Computed values

1. rearranged form of amorphous Si3N4 with F and NH, simulation cell with a 1.16 nm² cross-section parallel to the surface: HSE06//r2SCAN+rVV10 (remark: one patch of a glass that a learned potential made) valence band maximum of the slab's upper half relative to vacuum -7.28 eV, LUMO level of the upper half of the slab relative to vacuum -1.95 eV
2. TiO2(110) (rutile, initially clean) + 1.7 HCl(ads) per nm², simulation cell with a 1.15 nm² cross-section parallel to the surface: HSE06//r2SCAN+rVV10 (remark: sensitive to the slab's thickness) valence band maximum of the slab's upper half relative to vacuum -8.67 eV, LUMO level of the upper half of the slab relative to vacuum -4.99 eV
3. initially bare α-quartz SiO2(0001), closed by siloxane bridges, after replacing 1.4 O per nm² by 2 F each, 1.44 nm² cell: r2SCAN+rVV10 valence band maximum of the slab's upper half relative to vacuum -9.08 eV, LUMO level of the upper half of the slab relative to vacuum -1.71 eV
4. (100)-(2×1) Si0.5Ge0.5 with a single H on each dimer atom, after trading 4.9 H per nm² for Br, simulation cell with a 1.23 nm² cross-section parallel to the surface: r2SCAN+rVV10 (remark: one random arrangement of the alloy; this method missed its lab check on level shifts) valence band maximum of the slab's upper half relative to vacuum -5.85 eV, LUMO level of the upper half of the slab relative to vacuum -4.51 eV
5. initially bare GaN(10-10), after adsorbing 18.3 F per nm², 0.99 nm² cell: r2SCAN+rVV10 (remark: a rebuilt layer, which a real surface needn't reach) valence band maximum of the slab's upper half relative to vacuum -7.94 eV, LUMO level of the upper half of the slab relative to vacuum -5.29 eV
6. initially bare amorphous InGaZnO4, after adsorbing 3.4 HBr per nm², 1.16 nm² cell: HSE06//r2SCAN+rVV10 (remark: a rebuilt layer, which a real surface needn't reach; one patch of a glass that a learned potential made) valence band maximum of the slab's upper half relative to vacuum -7.65 eV, LUMO level of the upper half of the slab relative to vacuum -4.58 eV
7. rearranged, initially bare monoclinic HfO2(001) surface at an adsorbed HCl coverage of 0.9 nm⁻², simulation cell with a 1.05 nm² cross-section parallel to the surface: HSE06//r2SCAN+rVV10 valence band maximum of the slab's upper half relative to vacuum -8.52 eV, LUMO level of the upper half of the slab relative to vacuum -2.47 eV
8. reconstructed, initially clean β-Ga2O3(010) slab with 2 Cl substituted for each of 0.7 O atoms per nm², simulation cell with a 1.37 nm² cross-section parallel to the surface: HSE06//r2SCAN+rVV10 (remark: a rebuilt layer, which a real surface needn't reach) valence band maximum of the slab's upper half relative to vacuum -7.62 eV, LUMO level of the upper half of the slab relative to vacuum -4.30 eV